Relaxed structures from a DFT study of an ordered alloy with Cl on 1 of 8 N sites in TiN (Fm-3m); neutral Ti8N7Cl cell of symmetry Fm-3m, in tension along [100]

They can include metastable forms, forms that only their symmetry keeps from distorting, and reference structures, such as a clean host or a free molecule. Many lattices were held, and may come from another functional.

The crystal with its guest (Ti8N7Cl), relaxed in r2SCAN with the lattice free:
{"group": "Fm-3m", "cell": {"a": 8.683}, "sites": [["Cl", "4b", 0, 0, 0.5], ["N", "4a", 0, 0, 0], ["N", "24d", 0, 0.25, 0.25], ["Ti", "8c", 0.25, 0.25, 0.25], ["Ti", "24e", 0, 0, 0.2263]]}

The crystal with its guest (Ti8N7Cl), relaxed in r2SCAN with its tensile strain held at 1% and its other strains free:
{"group": "I4/mmm", "cell": {"a": 6.13, "c": 8.77}, "sites": [["Cl", "2a", 0, 0, 0], ["N", "2b", 0, 0, 0.5], ["N", "4c", 0, 0.5, 0], ["N", "8f", 0.25, 0.25, 0.25], ["Ti", "4d", 0, 0.5, 0.25], ["Ti", "4e", 0, 0, 0.2742], ["Ti", "8h", 0.2264, 0.2264, 0.5]]}

The crystal with its guest (Ti8N7Cl), relaxed in r2SCAN with its tensile strain held at 2.5% and its other strains free:
{"group": "I4/mmm", "cell": {"a": 6.115, "c": 8.9}, "sites": [["Cl", "2a", 0, 0, 0], ["N", "2b", 0, 0, 0.5], ["N", "4c", 0, 0.5, 0], ["N", "8f", 0.25, 0.25, 0.25], ["Ti", "4d", 0, 0.5, 0.25], ["Ti", "4e", 0, 0, 0.2751], ["Ti", "8h", 0.2264, 0.2264, 0.5]]}

The crystal with its guest (Ti8N7Cl), relaxed in r2SCAN with its tensile strain held at 5% and its other strains free:
{"group": "I4/mmm", "cell": {"a": 6.092, "c": 9.117}, "sites": [["Cl", "2a", 0, 0, 0], ["N", "2b", 0, 0, 0.5], ["N", "4c", 0, 0.5, 0], ["N", "8f", 0.25, 0.25, 0.25], ["Ti", "4d", 0, 0.5, 0.25], ["Ti", "4e", 0, 0, 0.2765], ["Ti", "8h", 0.2262, 0.2262, 0.5]]}

The crystal with its guest (Ti8N7Cl), relaxed in r2SCAN with its tensile strain held at 7.5% and its other strains free:
{"group": "I4/mmm", "cell": {"a": 6.068, "c": 9.335}, "sites": [["Cl", "2a", 0, 0, 0], ["N", "2b", 0, 0, 0.5], ["N", "4c", 0, 0.5, 0], ["N", "8f", 0.25, 0.25, 0.25], ["Ti", "4d", 0, 0.5, 0.25], ["Ti", "4e", 0, 0, 0.2778], ["Ti", "8h", 0.2258, 0.2258, 0.5]]}

The crystal with its guest (Ti8N7Cl), relaxed in r2SCAN with its tensile strain held at 10% and its other strains free:
{"group": "I4/mmm", "cell": {"a": 6.044, "c": 9.552}, "sites": [["Cl", "2a", 0, 0, 0], ["N", "2b", 0, 0, 0.5], ["N", "4c", 0, 0.5, 0], ["N", "8f", 0.25, 0.25, 0.25], ["Ti", "4d", 0, 0.5, 0.25], ["Ti", "4e", 0, 0, 0.279], ["Ti", "8h", 0.2256, 0.2256, 0.5]]}

The crystal with its guest (Ti8N7Cl), relaxed in r2SCAN with its tensile strain held at 12.5% and its other strains free:
{"group": "I4/mmm", "cell": {"a": 6.022, "c": 9.769}, "sites": [["Cl", "2a", 0, 0, 0], ["N", "2b", 0, 0, 0.5], ["N", "4c", 0, 0.5, 0], ["N", "8f", 0.25, 0.25, 0.25], ["Ti", "4d", 0, 0.5, 0.25], ["Ti", "4e", 0, 0, 0.2805], ["Ti", "8h", 0.2254, 0.2254, 0.5]]}

The crystal with its guest (Ti8N7Cl), relaxed in r2SCAN with its tensile strain held at 15% and its other strains free:
{"group": "I4/mmm", "cell": {"a": 6.002, "c": 9.986}, "sites": [["Cl", "2a", 0, 0, 0], ["N", "2b", 0, 0, 0.5], ["N", "4c", 0, 0.5, 0], ["N", "8f", 0.25, 0.25, 0.25], ["Ti", "4d", 0, 0.5, 0.25], ["Ti", "4e", 0, 0, 0.2824], ["Ti", "8h", 0.2254, 0.2254, 0.5]]}

The crystal with its guest (Ti8N7Cl), relaxed in r2SCAN with its tensile strain held at 20% and its other strains free:
{"group": "I4/mmm", "cell": {"a": 5.965, "c": 10.42}, "sites": [["Cl", "2a", 0, 0, 0], ["N", "2b", 0, 0, 0.5], ["N", "4c", 0, 0.5, 0], ["N", "8f", 0.25, 0.25, 0.25], ["Ti", "4d", 0, 0.5, 0.25], ["Ti", "4e", 0, 0, 0.2857], ["Ti", "8h", 0.2254, 0.2254, 0.5]]}

The crystal with its guest (Ti8N7Cl), relaxed in r2SCAN with its tensile strain held at 22.5% and its other strains free:
{"group": "I4/mmm", "cell": {"a": 5.949, "c": 10.637}, "sites": [["Cl", "2a", 0, 0, 0], ["N", "2b", 0, 0, 0.5], ["N", "4c", 0, 0.5, 0], ["N", "8f", 0.25, 0.25, 0.25], ["Ti", "4d", 0, 0.5, 0.25], ["Ti", "4e", 0, 0, 0.2861], ["Ti", "8h", 0.2254, 0.2254, 0.5]]}

The crystal with its guest (Ti8N7Cl), relaxed in r2SCAN with its tensile strain held at 17.5% and its other strains free:
{"group": "I4/mmm", "cell": {"a": 5.983, "c": 10.203}, "sites": [["Cl", "2a", 0, 0, 0], ["N", "2b", 0, 0, 0.5], ["N", "4c", 0, 0.5, 0], ["N", "8f", 0.25, 0.25, 0.25], ["Ti", "4d", 0, 0.5, 0.25], ["Ti", "4e", 0, 0, 0.2839], ["Ti", "8h", 0.2253, 0.2253, 0.5]]}

The crystal with its guest (Ti8N7Cl), relaxed in PBEsol with the lattice free:
{"group": "Fm-3m", "cell": {"a": 8.618}, "sites": [["Cl", "4b", 0, 0, 0.5], ["N", "4a", 0, 0, 0], ["N", "24d", 0, 0.25, 0.25], ["Ti", "8c", 0.25, 0.25, 0.25], ["Ti", "24e", 0, 0, 0.2271]]}

The crystal with its guest (Ti8N7Cl), relaxed in PBEsol with its tensile strain held at 1% and its other strains free:
{"group": "I4/mmm", "cell": {"a": 6.085, "c": 8.704}, "sites": [["Cl", "2a", 0, 0, 0], ["N", "2b", 0, 0, 0.5], ["N", "4c", 0, 0.5, 0], ["N", "8f", 0.25, 0.25, 0.25], ["Ti", "4d", 0, 0.5, 0.25], ["Ti", "4e", 0, 0, 0.2735], ["Ti", "8h", 0.2271, 0.2271, 0.5]]}

The crystal with its guest (Ti8N7Cl), relaxed in PBEsol with its tensile strain held at 2.5% and its other strains free:
{"group": "I4/mmm", "cell": {"a": 6.071, "c": 8.833}, "sites": [["Cl", "2a", 0, 0, 0], ["N", "2b", 0, 0, 0.5], ["N", "4c", 0, 0.5, 0], ["N", "8f", 0.25, 0.25, 0.25], ["Ti", "4d", 0, 0.5, 0.25], ["Ti", "4e", 0, 0, 0.2743], ["Ti", "8h", 0.2272, 0.2272, 0.5]]}

The crystal with its guest (Ti8N7Cl), relaxed in PBEsol with its tensile strain held at 5% and its other strains free:
{"group": "I4/mmm", "cell": {"a": 6.05, "c": 9.049}, "sites": [["Cl", "2a", 0, 0, 0], ["N", "2b", 0, 0, 0.5], ["N", "4c", 0, 0.5, 0], ["N", "8f", 0.25, 0.25, 0.25], ["Ti", "4d", 0, 0.5, 0.25], ["Ti", "4e", 0, 0, 0.2758], ["Ti", "8h", 0.227, 0.227, 0.5]]}

The crystal with its guest (Ti8N7Cl), relaxed in PBEsol with its tensile strain held at 7.5% and its other strains free:
{"group": "I4/mmm", "cell": {"a": 6.028, "c": 9.264}, "sites": [["Cl", "2a", 0, 0, 0], ["N", "2b", 0, 0, 0.5], ["N", "4c", 0, 0.5, 0], ["N", "8f", 0.25, 0.25, 0.25], ["Ti", "4d", 0, 0.5, 0.25], ["Ti", "4e", 0, 0, 0.2771], ["Ti", "8h", 0.2267, 0.2267, 0.5]]}

The crystal with its guest (Ti8N7Cl), relaxed in PBEsol with its tensile strain held at 10% and its other strains free:
{"group": "I4/mmm", "cell": {"a": 6.004, "c": 9.48}, "sites": [["Cl", "2a", 0, 0, 0], ["N", "2b", 0, 0, 0.5], ["N", "4c", 0, 0.5, 0], ["N", "8f", 0.25, 0.25, 0.25], ["Ti", "4d", 0, 0.5, 0.25], ["Ti", "4e", 0, 0, 0.2784], ["Ti", "8h", 0.2264, 0.2264, 0.5]]}

The crystal with its guest (Ti8N7Cl), relaxed in PBEsol with its tensile strain held at 12.5% and its other strains free:
{"group": "I4/mmm", "cell": {"a": 5.984, "c": 9.695}, "sites": [["Cl", "2a", 0, 0, 0], ["N", "2b", 0, 0, 0.5], ["N", "4c", 0, 0.5, 0], ["N", "8f", 0.25, 0.25, 0.25], ["Ti", "4d", 0, 0.5, 0.25], ["Ti", "4e", 0, 0, 0.2801], ["Ti", "8h", 0.2262, 0.2262, 0.5]]}

The crystal with its guest (Ti8N7Cl), relaxed in PBEsol with its tensile strain held at 17.5% and its other strains free:
{"group": "I4/mmm", "cell": {"a": 5.946, "c": 10.126}, "sites": [["Cl", "2a", 0, 0, 0], ["N", "2b", 0, 0, 0.5], ["N", "4c", 0, 0.5, 0], ["N", "8f", 0.25, 0.25, 0.25], ["Ti", "4d", 0, 0.5, 0.25], ["Ti", "4e", 0, 0, 0.2839], ["Ti", "8h", 0.2261, 0.2261, 0.5]]}

The crystal with its guest (Ti8N7Cl), relaxed in PBEsol with its tensile strain held at 20% and its other strains free:
{"group": "I4/mmm", "cell": {"a": 5.928, "c": 10.342}, "sites": [["Cl", "2a", 0, 0, 0], ["N", "2b", 0, 0, 0.5], ["N", "4c", 0, 0.5, 0], ["N", "8f", 0.25, 0.25, 0.25], ["Ti", "4d", 0, 0.5, 0.25], ["Ti", "4e", 0, 0, 0.285], ["Ti", "8h", 0.2262, 0.2262, 0.5]]}

The crystal with its guest (Ti8N7Cl), relaxed in PBEsol with its tensile strain held at 15% and its other strains free:
{"group": "I4/mmm", "cell": {"a": 5.964, "c": 9.911}, "sites": [["Cl", "2a", 0, 0, 0], ["N", "2b", 0, 0, 0.5], ["N", "4c", 0, 0.5, 0], ["N", "8f", 0.25, 0.25, 0.25], ["Ti", "4d", 0, 0.5, 0.25], ["Ti", "4e", 0, 0, 0.2818], ["Ti", "8h", 0.2261, 0.2261, 0.5]]}

The crystal with its guest (Ti8N7Cl), relaxed in RPBE with the lattice free:
{"group": "Fm-3m", "cell": {"a": 8.775}, "sites": [["Cl", "4a", 0, 0, 0], ["N", "4b", 0, 0, 0.5], ["N", "24d", 0, 0.25, 0.25], ["Ti", "8c", 0.25, 0.25, 0.25], ["Ti", "24e", 0, 0, 0.274]]}

The crystal with its guest (Ti8N7Cl), relaxed in RPBE with its tensile strain held at 1% and its other strains free:
{"group": "I4/mmm", "cell": {"a": 6.195, "c": 8.863}, "sites": [["Cl", "2a", 0, 0, 0], ["N", "2b", 0, 0, 0.5], ["N", "4c", 0, 0.5, 0], ["N", "8f", 0.25, 0.25, 0.25], ["Ti", "4d", 0, 0.5, 0.25], ["Ti", "4e", 0, 0, 0.2746], ["Ti", "8h", 0.2261, 0.2261, 0.5]]}

The crystal with its guest (Ti8N7Cl), relaxed in RPBE with its tensile strain held at 2.5% and its other strains free:
{"group": "I4/mmm", "cell": {"a": 6.179, "c": 8.995}, "sites": [["Cl", "2a", 0, 0, 0], ["N", "2b", 0, 0, 0.5], ["N", "4c", 0, 0.5, 0], ["N", "8f", 0.25, 0.25, 0.25], ["Ti", "4d", 0, 0.5, 0.25], ["Ti", "4e", 0, 0, 0.2754], ["Ti", "8h", 0.2262, 0.2262, 0.5]]}

The crystal with its guest (Ti8N7Cl), relaxed in RPBE with its tensile strain held at 5% and its other strains free:
{"group": "I4/mmm", "cell": {"a": 6.154, "c": 9.214}, "sites": [["Cl", "2a", 0, 0, 0], ["N", "2b", 0, 0, 0.5], ["N", "4c", 0, 0.5, 0], ["N", "8f", 0.25, 0.25, 0.25], ["Ti", "4d", 0, 0.5, 0.25], ["Ti", "4e", 0, 0, 0.2768], ["Ti", "8h", 0.2259, 0.2259, 0.5]]}

The crystal with its guest (Ti8N7Cl), relaxed in RPBE with its tensile strain held at 7.5% and its other strains free:
{"group": "I4/mmm", "cell": {"a": 6.13, "c": 9.433}, "sites": [["Cl", "2a", 0, 0, 0], ["N", "2b", 0, 0, 0.5], ["N", "4c", 0, 0.5, 0], ["N", "8f", 0.25, 0.25, 0.25], ["Ti", "4d", 0, 0.5, 0.25], ["Ti", "4e", 0, 0, 0.278], ["Ti", "8h", 0.2255, 0.2255, 0.5]]}

The crystal with its guest (Ti8N7Cl), relaxed in RPBE with its tensile strain held at 10% and its other strains free:
{"group": "I4/mmm", "cell": {"a": 6.104, "c": 9.653}, "sites": [["Cl", "2a", 0, 0, 0], ["N", "2b", 0, 0, 0.5], ["N", "4c", 0, 0.5, 0], ["N", "8f", 0.25, 0.25, 0.25], ["Ti", "4d", 0, 0.5, 0.25], ["Ti", "4e", 0, 0, 0.2793], ["Ti", "8h", 0.2253, 0.2253, 0.5]]}

The crystal with its guest (Ti8N7Cl), relaxed in RPBE with its tensile strain held at 12.5% and its other strains free:
{"group": "I4/mmm", "cell": {"a": 6.082, "c": 9.872}, "sites": [["Cl", "2a", 0, 0, 0], ["N", "2b", 0, 0, 0.5], ["N", "4c", 0, 0.5, 0], ["N", "8f", 0.25, 0.25, 0.25], ["Ti", "4d", 0, 0.5, 0.25], ["Ti", "4e", 0, 0, 0.2809], ["Ti", "8h", 0.2252, 0.2252, 0.5]]}

The crystal with its guest (Ti8N7Cl), relaxed in RPBE with its tensile strain held at 17.5% and its other strains free:
{"group": "I4/mmm", "cell": {"a": 6.041, "c": 10.311}, "sites": [["Cl", "2a", 0, 0, 0], ["N", "2b", 0, 0, 0.5], ["N", "4c", 0, 0.5, 0], ["N", "8f", 0.25, 0.25, 0.25], ["Ti", "4d", 0, 0.5, 0.25], ["Ti", "4e", 0, 0, 0.2843], ["Ti", "8h", 0.2251, 0.2251, 0.5]]}

The crystal with its guest (Ti8N7Cl), relaxed in RPBE with its tensile strain held at 20% and its other strains free:
{"group": "I4/mmm", "cell": {"a": 6.024, "c": 10.53}, "sites": [["Cl", "2a", 0, 0, 0], ["N", "2b", 0, 0, 0.5], ["N", "4c", 0, 0.5, 0], ["N", "8f", 0.25, 0.25, 0.25], ["Ti", "4d", 0, 0.5, 0.25], ["Ti", "4e", 0, 0, 0.2851], ["Ti", "8h", 0.2252, 0.2252, 0.5]]}

The crystal with its guest (Ti8N7Cl), relaxed in RPBE with its tensile strain held at 15% and its other strains free:
{"group": "I4/mmm", "cell": {"a": 6.061, "c": 10.092}, "sites": [["Cl", "2a", 0, 0, 0], ["N", "2b", 0, 0, 0.5], ["N", "4c", 0, 0.5, 0], ["N", "8f", 0.25, 0.25, 0.25], ["Ti", "4d", 0, 0.5, 0.25], ["Ti", "4e", 0, 0, 0.2826], ["Ti", "8h", 0.2251, 0.2251, 0.5]]}
